Relaxed structures from a DFT study of BAs (F-43m); in shear on (110) along [1-10]

They can include metastable forms, forms that only their symmetry keeps from distorting, and reference structures, such as a clean host or a free molecule. Many lattices were held, and may come from another functional.

The crystal (BAs), relaxed in r2SCAN with its shear strain held at 1.4% and its other strains free:
{"group": "F222", "cell": {"a": 4.752, "b": 4.787, "c": 4.819}, "sites": [["As", "4b", 0, 0, 0.5], ["B", "4c", 0.25, 0.25, 0.25]]}

The crystal (BAs), relaxed in r2SCAN with its shear strain held at 3.5% and its other strains free:
{"group": "C2", "cell": {"a": 4.701, "b": 4.79, "c": 3.382, "beta": 133.97}, "sites": [["As", "2b", 0, 0.75, 0.5], ["B", "2a", 0, 0, 0]]}

The crystal (BAs), relaxed in r2SCAN with its shear strain held at 7% and its other strains free:
{"group": "C2", "cell": {"a": 4.613, "b": 4.803, "c": 3.377, "beta": 132.89}, "sites": [["As", "2b", 0, 0.7499, 0.5], ["B", "2a", 0, 0.0001, 0]]}

The crystal (BAs), relaxed in r2SCAN with its shear strain held at 10.5% and its other strains free:
{"group": "C2", "cell": {"a": 4.522, "b": 4.825, "c": 3.367, "beta": 131.75}, "sites": [["As", "2b", 0, 0.7497, 0.5], ["B", "2a", 0, 0.0003, 0]]}

The crystal (BAs), relaxed in r2SCAN with its shear strain held at 14% and its other strains free:
{"group": "C2", "cell": {"a": 4.43, "b": 4.853, "c": 3.354, "beta": 130.55}, "sites": [["As", "2b", 0, 0.7495, 0.5], ["B", "2a", 0, 0.0005, 0]]}

The crystal (BAs), relaxed in r2SCAN with its shear strain held at 17.5% and its other strains free:
{"group": "C2", "cell": {"a": 4.333, "b": 4.892, "c": 3.339, "beta": 129.33}, "sites": [["As", "2b", 0, 0.7493, 0.5], ["B", "2a", 0, 0.0007, 0]]}

The crystal (BAs), relaxed in r2SCAN with its shear strain held at 21% and its other strains free:
{"group": "C2", "cell": {"a": 4.234, "b": 4.936, "c": 3.321, "beta": 128.07}, "sites": [["As", "2b", 0, 0.7491, 0.5], ["B", "2a", 0, 0.0009, 0]]}

The crystal (BAs), relaxed in r2SCAN with its shear strain held at 24.5% and its other strains free:
{"group": "C2", "cell": {"a": 4.133, "b": 4.987, "c": 3.302, "beta": 126.75}, "sites": [["As", "2b", 0, 0.7488, 0.5], ["B", "2a", 0, 0.0012, 0]]}

The crystal (BAs), relaxed in r2SCAN with its shear strain held at 28% and its other strains free:
{"group": "C2", "cell": {"a": 4.03, "b": 5.04, "c": 3.283, "beta": 125.42}, "sites": [["As", "2b", 0, 0.7486, 0.5], ["B", "2a", 0, 0.0014, 0]]}

The crystal (BAs), relaxed in r2SCAN with its shear strain held at 31.5% and its other strains free:
{"group": "C2", "cell": {"a": 3.926, "b": 5.095, "c": 3.264, "beta": 124.05}, "sites": [["As", "2b", 0, 0.7484, 0.5], ["B", "2a", 0, 0.0016, 0]]}

The crystal (BAs), relaxed in r2SCAN with its shear strain held at 35% and its other strains free:
{"group": "C2", "cell": {"a": 3.823, "b": 5.155, "c": 3.248, "beta": 122.66}, "sites": [["As", "2a", 0, 0.7482, 0], ["B", "2b", 0, 0.0018, 0.5]]}

The crystal (BAs), relaxed in r2SCAN with its shear strain held at 38.5% and its other strains free:
{"group": "C2", "cell": {"a": 3.723, "b": 5.214, "c": 3.231, "beta": 121.2}, "sites": [["As", "2a", 0, 0.7481, 0], ["B", "2b", 0, 0.0019, 0.5]]}

The crystal (BAs), relaxed in r2SCAN with its shear strain held at 45.5% and its other strains free:
{"group": "C2", "cell": {"a": 3.521, "b": 5.342, "c": 3.204, "beta": 118.21}, "sites": [["As", "2b", 0, 0.7481, 0.5], ["B", "2a", 0, 0.0019, 0]]}

The crystal (BAs), relaxed in r2SCAN with its shear strain held at 49% and its other strains free:
{"group": "C2", "cell": {"a": 3.424, "b": 5.406, "c": 3.192, "beta": 116.6}, "sites": [["As", "2b", 0, 0.748, 0.5], ["B", "2a", 0, 0.002, 0]]}

The crystal (BAs), relaxed in r2SCAN with its shear strain held at 42% and its other strains free:
{"group": "C2", "cell": {"a": 3.621, "b": 5.278, "c": 3.217, "beta": 119.72}, "sites": [["As", "2b", 0, 0.7481, 0.5], ["B", "2a", 0, 0.0019, 0]]}

The crystal (BAs), relaxed in PBEsol with its shear strain held at 1.4% and its other strains free:
{"group": "F222", "cell": {"a": 4.733, "b": 4.767, "c": 4.8}, "sites": [["As", "4b", 0, 0, 0.5], ["B", "4c", 0.25, 0.25, 0.25]]}

The crystal (BAs), relaxed in PBEsol with its shear strain held at 3.5% and its other strains free:
{"group": "C2", "cell": {"a": 4.682, "b": 4.771, "c": 3.369, "beta": 133.97}, "sites": [["As", "2b", 0, 0.75, 0.5], ["B", "2a", 0, 0, 0]]}

The crystal (BAs), relaxed in PBEsol with its shear strain held at 7% and its other strains free:
{"group": "C2", "cell": {"a": 4.593, "b": 4.784, "c": 3.362, "beta": 132.89}, "sites": [["As", "2b", 0, 0.7499, 0.5], ["B", "2a", 0, 0.0001, 0]]}

The crystal (BAs), relaxed in PBEsol with its shear strain held at 10.5% and its other strains free:
{"group": "C2", "cell": {"a": 4.503, "b": 4.806, "c": 3.353, "beta": 131.76}, "sites": [["As", "2b", 0, 0.7497, 0.5], ["B", "2a", 0, 0.0003, 0]]}

The crystal (BAs), relaxed in PBEsol with its shear strain held at 14% and its other strains free:
{"group": "C2", "cell": {"a": 4.408, "b": 4.837, "c": 3.339, "beta": 130.58}, "sites": [["As", "2b", 0, 0.7495, 0.5], ["B", "2a", 0, 0.0005, 0]]}

The crystal (BAs), relaxed in PBEsol with its shear strain held at 17.5% and its other strains free:
{"group": "C2", "cell": {"a": 4.308, "b": 4.877, "c": 3.322, "beta": 129.36}, "sites": [["As", "2b", 0, 0.7492, 0.5], ["B", "2a", 0, 0.0008, 0]]}

The crystal (BAs), relaxed in PBEsol with its shear strain held at 21% and its other strains free:
{"group": "C2", "cell": {"a": 4.207, "b": 4.923, "c": 3.304, "beta": 128.11}, "sites": [["As", "2b", 0, 0.7489, 0.5], ["B", "2a", 0, 0.0011, 0]]}

The crystal (BAs), relaxed in PBEsol with its shear strain held at 24.5% and its other strains free:
{"group": "C2", "cell": {"a": 4.102, "b": 4.974, "c": 3.284, "beta": 126.81}, "sites": [["As", "2b", 0, 0.7486, 0.5], ["B", "2a", 0, 0.0014, 0]]}

The crystal (BAs), relaxed in PBEsol with its shear strain held at 28% and its other strains free:
{"group": "C2", "cell": {"a": 3.995, "b": 5.029, "c": 3.264, "beta": 125.51}, "sites": [["As", "2a", 0, 0.7483, 0], ["B", "2b", 0, 0.0017, 0.5]]}

The crystal (BAs), relaxed in PBEsol with its shear strain held at 31.5% and its other strains free:
{"group": "C2", "cell": {"a": 3.889, "b": 5.084, "c": 3.246, "beta": 124.17}, "sites": [["As", "2b", 0, 0.748, 0.5], ["B", "2a", 0, 0.002, 0]]}

The crystal (BAs), relaxed in PBEsol with its shear strain held at 35% and its other strains free:
{"group": "C2", "cell": {"a": 3.78, "b": 5.146, "c": 3.227, "beta": 122.8}, "sites": [["As", "2a", 0, 0.7478, 0], ["B", "2b", 0, 0.0022, 0.5]]}

The crystal (BAs), relaxed in PBEsol with its shear strain held at 42% and its other strains free:
{"group": "C2", "cell": {"a": 3.569, "b": 5.269, "c": 3.196, "beta": 119.93}, "sites": [["As", "2b", 0, 0.7473, 0.5], ["B", "2a", 0, 0.0027, 0]]}

The crystal (BAs), relaxed in PBEsol with its shear strain held at 45.5% and its other strains free:
{"group": "C2", "cell": {"a": 3.46, "b": 5.338, "c": 3.183, "beta": 118.47}, "sites": [["As", "2a", 0, 0.7471, 0], ["B", "2b", 0, 0.0029, 0.5]]}

The crystal (BAs), relaxed in PBEsol with its shear strain held at 38.5% and its other strains free:
{"group": "C2", "cell": {"a": 3.675, "b": 5.205, "c": 3.211, "beta": 121.38}, "sites": [["As", "2b", 0, 0.7475, 0.5], ["B", "2a", 0, 0.0025, 0]]}

The crystal (BAs), relaxed in RPBE with its shear strain held at 1.4% and its other strains free:
{"group": "F222", "cell": {"a": 4.805, "b": 4.84, "c": 4.873}, "sites": [["As", "4b", 0, 0, 0.5], ["B", "4c", 0.25, 0.25, 0.25]]}

The crystal (BAs), relaxed in RPBE with its shear strain held at 3.5% and its other strains free:
{"group": "C2", "cell": {"a": 4.753, "b": 4.843, "c": 3.42, "beta": 133.97}, "sites": [["As", "2b", 0, 0.75, 0.5], ["B", "2a", 0, 0, 0]]}

The crystal (BAs), relaxed in RPBE with its shear strain held at 7% and its other strains free:
{"group": "C2", "cell": {"a": 4.664, "b": 4.857, "c": 3.414, "beta": 132.88}, "sites": [["As", "2b", 0, 0.7498, 0.5], ["B", "2a", 0, 0.0002, 0]]}

The crystal (BAs), relaxed in RPBE with its shear strain held at 10.5% and its other strains free:
{"group": "C2", "cell": {"a": 4.573, "b": 4.877, "c": 3.404, "beta": 131.75}, "sites": [["As", "2b", 0, 0.7497, 0.5], ["B", "2a", 0, 0.0003, 0]]}

The crystal (BAs), relaxed in RPBE with its shear strain held at 14% and its other strains free:
{"group": "C2", "cell": {"a": 4.479, "b": 4.906, "c": 3.391, "beta": 130.55}, "sites": [["As", "2b", 0, 0.7495, 0.5], ["B", "2a", 0, 0.0005, 0]]}

The crystal (BAs), relaxed in RPBE with its shear strain held at 17.5% and its other strains free:
{"group": "C2", "cell": {"a": 4.381, "b": 4.945, "c": 3.375, "beta": 129.31}, "sites": [["As", "2b", 0, 0.7493, 0.5], ["B", "2a", 0, 0.0007, 0]]}

The crystal (BAs), relaxed in RPBE with its shear strain held at 21% and its other strains free:
{"group": "C2", "cell": {"a": 4.28, "b": 4.991, "c": 3.356, "beta": 128.04}, "sites": [["As", "2b", 0, 0.7491, 0.5], ["B", "2a", 0, 0.0009, 0]]}

The crystal (BAs), relaxed in RPBE with its shear strain held at 24.5% and its other strains free:
{"group": "C2", "cell": {"a": 4.176, "b": 5.04, "c": 3.336, "beta": 126.73}, "sites": [["As", "2b", 0, 0.7488, 0.5], ["B", "2a", 0, 0.0012, 0]]}

The crystal (BAs), relaxed in RPBE with its shear strain held at 28% and its other strains free:
{"group": "C2", "cell": {"a": 4.07, "b": 5.095, "c": 3.317, "beta": 125.41}, "sites": [["As", "2b", 0, 0.7486, 0.5], ["B", "2a", 0, 0.0014, 0]]}

The crystal (BAs), relaxed in RPBE with its shear strain held at 31.5% and its other strains free:
{"group": "C2", "cell": {"a": 3.964, "b": 5.149, "c": 3.296, "beta": 124.03}, "sites": [["As", "2b", 0, 0.7483, 0.5], ["B", "2a", 0, 0.0017, 0]]}

The crystal (BAs), relaxed in RPBE with its shear strain held at 35% and its other strains free:
{"group": "C2", "cell": {"a": 3.857, "b": 5.212, "c": 3.279, "beta": 122.66}, "sites": [["As", "2b", 0, 0.7482, 0.5], ["B", "2a", 0, 0.0018, 0]]}

The crystal (BAs), relaxed in RPBE with its shear strain held at 42% and its other strains free:
{"group": "C2", "cell": {"a": 3.647, "b": 5.333, "c": 3.244, "beta": 119.69}, "sites": [["As", "2b", 0, 0.7478, 0.5], ["B", "2a", 0, 0.0022, 0]]}

The crystal (BAs), relaxed in RPBE with its shear strain held at 45.5% and its other strains free:
{"group": "C2", "cell": {"a": 3.543, "b": 5.399, "c": 3.231, "beta": 118.2}, "sites": [["As", "2b", 0, 0.7478, 0.5], ["B", "2a", 0, 0.0022, 0]]}

The crystal (BAs), relaxed in RPBE with its shear strain held at 49% and its other strains free:
{"group": "C2", "cell": {"a": 3.441, "b": 5.464, "c": 3.217, "beta": 116.6}, "sites": [["As", "2a", 0, 0.7475, 0], ["B", "2b", 0, 0.0025, 0.5]]}

The crystal (BAs), relaxed in RPBE with its shear strain held at 38.5% and its other strains free:
{"group": "C2", "cell": {"a": 3.752, "b": 5.271, "c": 3.261, "beta": 121.19}, "sites": [["As", "2a", 0, 0.748, 0], ["B", "2b", 0, 0.002, 0.5]]}
